Simulation summary

| crystal | space group | system | method | remark | result |
|---|---|---|---|---|---|
| ferroelectric orthorhombic hafnium(IV) oxide | - | Zr_Hf–Hᵢ pair, charge -1, C1 symmetry, local vibrational mode: the 3rd highest of 3 | RPBE at r2SCAN's lattice | - | harm. freq. 1067 cm-1 |
| α-cristobalite SiO2(101) with 4.9 single silanols per nm² | - | band of the antisymmetric N-C stretch of CH3 bonded to N (mixed with the rock of CH3 bonded to N; one mode per cell) at the reacting site before the step O-Hf(C5H5)(NMe2)(OH)* + H2O → O-Hf(C5H5)(OH)2* + HNMe2 (earlier: HfCp(NMe2)3 binds at O-H and loses NMe2 as HNMe2, then H2O replaces the grafted group's NMe2 with OH, releasing HNMe2), 1.6 nm² cell | rev-vdW-DF2 | such values missed their lab check in r2SCAN+rVV10 | harm. freq. 1118 cm-1 |
| a-InGaZnO₄ (6.9 OH/nm²) | - | gain peak (mostly the O-H stretch of hydrogen-bonded OH bonded to Ga and In) in the infrared difference spectrum (after less before, reacting groups only, field normal to the surface, 20 cm-1 line width) of the step O-SiH3* + H2O → O-SiH2(OH)* + H2 (earlier: SiH3(NiPr2) binds at O-H and loses NiPr2 as HNiPr2), 1.2 nm² supercell | r2SCAN+rVV10 | such values missed their lab check in r2SCAN+rVV10; one small patch, and a learned potential made the glass; the product may have lower forms | harm. freq. 3216 cm-1 |
| Ru(0001) with 0.25 ML of O in hcp hollows, (2×2) | - | band of the C-H stretch of CH bonded to two C and Ru (8 modes per cell) at the reacting site after the step RuCp2 → C10H9Ru* + H* (RuCp2 dissociates at a C-H bond of a ring), 1.0 nm² supercell | rev-vdW-DF2 | such values missed their lab check in r2SCAN+rVV10; the product may have lower forms | intensity-weighted mean harmonic frequency 3140 cm-1 |
| wurtzite gallium mononitride | P6₃mc | Mg_Ga–Mn_Ga pair, charge -1, Cs symmetry, local vibrational mode: the 2nd highest of 4, in a phonon gap | RPBE at r2SCAN's lattice | its lab check passed, but had no case like this | harm. freq. 365 cm-1 |
| β-Si₃N₄(0001) surface terminated with 6.0 NH₂ and 6.0 NH per nm² | - | band of the C-C stretch of CH bonded to two C (mixed with the bend of CH bonded to two C; the highest in wavenumber of 3 such; 2 modes per cell) at the reacting site after the step N-H* + SiPh(OMe)3 → N-SiPh(OMe)2* + MeOH, 1.5 nm² supercell | DFT (PBEsol) | such values missed their lab check in r2SCAN+rVV10; the product may have lower forms | intensity-weighted mean harmonic frequency 1589 cm-1 |
| pristine Ge(100) in the p(2×2) asymmetric-dimer structure | - | band of the Hf-N stretch of N bonded to two C and Hf (one mode per cell) at the reacting site after the step Hf(NEtMe)4 → Hf(NEtMe)3* + NEtMe*, 1.3 nm² supercell | rev-vdW-DF2 | the product may have lower forms | harm. freq. 514 cm-1 |
| CuAu-type InGaAs₂ | - | Va_In–Hᵢ pair, In and Ga in alternate (001) planes (the real alloy is mostly random), charge -1, Cs symmetry, local vibrational mode: the 2nd highest of 3, a bend or wag of H across its bond to As | RPBE at r2SCAN's lattice | - | vibrational wavenumber in the harmonic approximation using a cell with 64 sites and a single k point 574 cm-1 |